Simulation summary

r2SCAN run on a-InGaO (In:Ga = 1:1), O atom (bonded to 2 In and 1 Ga; 3.14 Å from the defect) at an O vacancy holding two H (charge 0; as two H on metals; the missing O was bonded to 3 In and 1 Ga; nearest metals In at 1.9 Å, In at 2.1 Å, Ga at 2.4 Å, In at 2.5 Å and In at 3.9 Å) (remark: not checked against measurements; a learned potential made the glass; with the core hole its sign may differ) finished: initial-state O 1s binding-energy shift (relative to its element's mean in the defect-free film) = 0.08 eV, initial-state O 1s binding-energy shift (relative to the same atom without the defect) = 0.03 eV
r2SCAN run on a-InZnO (In:Zn = 2:1), O atom (bonded to 3 In and 1 Zn; to 2 In and 1 Zn without the defect; 3.00 Å from the defect) at an O vacancy holding one H (charge -1; as H on metal; the missing O was bonded to 3 In; nearest metals In at 1.9 Å, In at 2.0 Å, In at 2.7 Å, Zn at 3.0 Å and Zn at 3.1 Å) (remark: not checked against measurements; a learned potential made the glass; it may ionize in a larger cell; metals trap two of the electrons, and in HSE06 such forms are almost never as stable as charge +1; without the cell's charged background, about 0.2 eV higher per unit of positive charge; with the core hole its sign may differ) finished: initial-state O 1s binding-energy shift (relative to its element's mean in the defect-free film) = 0.06 eV, initial-state O 1s binding-energy shift (relative to the same atom without the defect) = 0.15 eV